Task: estimate the DFT-r2SCAN result for As in a void of the film (site 2, with 2 Ti and 4 Si as neighbours) at a contact of amorphous Ti0.50Si0.50 on Si, wide sample 7.
Answer: extra volume due to the impurity atom 19.1 Å³, residual energy E_res after removing the dopant 0.0021 eV and unrecovered volume change after removing the dopant (magnitude) 0.042 Å³

Q: What does DFT-r2SCAN give for B for Si in plane 3 (site 2, with 4 Si as neighbours) at a contact of amorphous Ti0.50Si0.50 on Si, sample 16?
A: The extra volume due to the impurity atom is -13.6 Å³, the residual energy E_res after removing the dopant is 0.00028 eV and the unrecovered volume change after removing the dopant (magnitude) is 0.13 Å³.

Q: What does DFT-r2SCAN give for P in a void on the film side of the a-Ti0.50(Si,Ge)0.50/Si0.5Ge0.5 interface (sample 14, site 1, coordinated by 1 Ti, 2 Ge and 4 Si)?
A: The extra volume due to the impurity atom is 11.6 Å³, the residual energy E_res after removing the dopant is 0.00040 eV and the unrecovered volume change after removing the dopant (magnitude) is 0.10 Å³.